Computed values

* In2PAs [R3m], (11-20) surface, 4.3 Å film: PBE average nearest-neighbor distance ⟨d<sub>NN</sub>⟩ 2.549 angstrom, distance between the top and bottom atomic planes of the slab 2.829 angstrom, minimum nearest-neighbour distance 2.514 angstrom
* cubic ZrC, P<sub>C</sub> defect, 1 of 16 replaced: rVV10 (remark: doubtful: it includes the strain energy of another functional's geometry) substitutional energy 0.17 eV
* NbWS2TeSe, sheet: PBEsol average nearest-neighbor distance ⟨d<sub>NN</sub>⟩ 2.483 angstrom, distance between the outermost atomic planes 3.484 angstrom, lattice parameter along the a axis 6.681 angstrom, lattice parameter b 6.695 angstrom, average nearest-neighbor distance around Se (CN = 3) 2.563 angstrom, average nearest-neighbor distance around Te (CN = 3) 2.750 angstrom
* Ti<sub>2</sub>Ga [P6<sub>3</sub>/mmc]: LDA density of electronic states g(E) within roughly 0.2 eV on either side of the Fermi level 1.153 states/eV per atom
* Y<sub>2</sub>GaAlN<sub>4</sub> [Cm]: PBEsol V/N 14.3 A^3/atom
* Nb<sub>2</sub>P<sub>2</sub>SeS [C2]: SevenNet-0 (machine-learned potential) V/N 17.6 A^3/atom
* Li<sub>5</sub>Bi(10-10) surface [R32], film thickness 7.6 Å: PBE surface energy per unit area 0.37 J m⁻²
* Si4GeC3 [P-43m]: LDA V/N 12.5 A^3/atom
* Sc, (111) film, around 8 angstroms thick, outermost scandium swapped out for zirconium: r2SCAN average nearest-neighbor distance ⟨d<sub>NN</sub>⟩ 3.160 angstrom, distance between the outermost atomic planes 5.050 angstrom, minimum distance d<sub>min</sub> from a substitution site to any atom in the rest of the slab 3.160 angstrom
* B2 IrAl [Pm-3m], (110) surface, 10.6 Å film: PET-OMAD-S (machine-learned potential) surface energy per unit area 2.07 J m⁻²
* ordered InSe<sub>0.5</sub>S<sub>0.5</sub> [R3m]: PBE+D3(BJ) ΔE<sub>f</sub> -0.53 eV atom⁻¹
* InGaAlAs<sub>3</sub>(010) surface [Imm2], film thickness 6.2 Å: HSE06@PBE CBM depth below vacuum 4.50 eV
* Ga2TeSe [P3m1]: PET-OMat-S+D3(BJ) (machine-learned potential) (remark: without LO-TO splitting) highest phonon wavenumber at q = 0 (without LO–TO splitting) 285 cm^-1
* β-CdH<sub>2</sub>O<sub>2</sub>: HSE06@PBE theoretical direct band gap 3.737 eV
* tetragonal YOF(100) surface, film thickness 9.5 Å: PET-OMat-S (machine-learned potential) surface energy per unit area 1.01 J m⁻²
* TiNbRu<sub>4</sub>Al<sub>2</sub> [R-3m], v<sub>Ru</sub><sup>×</sup> defect (next to 4 Al, 3 Nb and 1 Ti), vs. pure elements, 32 atoms/cell: r2SCAN (remark: doubtful: it includes the strain energy of another functional's geometry) defect formation enthalpy ΔH<sub>f</sub> 2.69 eV
* ZrNb<sub>2</sub>CN<sub>2</sub>(001) surface [I4/mmm], film thickness 13.3 Å: PBEsol average nearest-neighbor distance ⟨d<sub>NN</sub>⟩ 2.161 angstrom, distance between the top and bottom atomic planes of the slab 11.25 angstrom, minimum nearest-neighbour distance 2.029 angstrom
* Sb2Te3 [Pnma]: PET-OMAD-S+D3(BJ) (machine-learned potential) (remark: without LO-TO splitting) highest phonon wavenumber at q = 0 (without LO–TO splitting) 161 cm^-1; vs expt.: Sb2Te3 (rhombohedral): highest zone-centre phonon 165 cm⁻¹ (A1g mode)
* NbCoPb(110) surface [F-43m], film thickness 10.6 Å: LDA ionisation energy 4.53 eV
* hcp Zn [P63/mmc], (0001) surface, 4.9 Å film: PBE+D3(BJ) density of electronic states g(E) within roughly 0.2 eV on either side of the Fermi level 0.288 states/eV per atom
* hexagonal ZnS(11-20) surface, film thickness 3.8 Å: PBEsol surface energy per unit area 0.41 J m⁻²
* Nb<sub>2</sub>TiC<sub>3</sub>(010) surface [Immm], film thickness 8.9 Å: PBE theoretical E<sub>g</sub> 0.00 eV
* ScAl<sub>2</sub>InO<sub>6</sub> [R3]: PBEsol C<sub>44</sub> 92.91 GPa, highest Γ-point phonon frequency of the simulation cell 678.3 cm^-1, mixing energy relative to ScAl<sub>3</sub>O<sub>6</sub> and ScIn<sub>3</sub>O<sub>6</sub> in the R3 structure 46.40 meV per atom, Hill-averaged Poisson ratio 0.294, longitudinal wave speed c<sub>L</sub> in a polycrystal 8.206 km s⁻¹, v<sub>t</sub> (polycrystal) 4.433 km s⁻¹
* LiZnPTe<sub>4</sub> [I-4]: optB86b-vdW (remark: doubtful: it includes the strain energy of another functional's geometry) ΔE<sub>f</sub> -0.19 eV atom⁻¹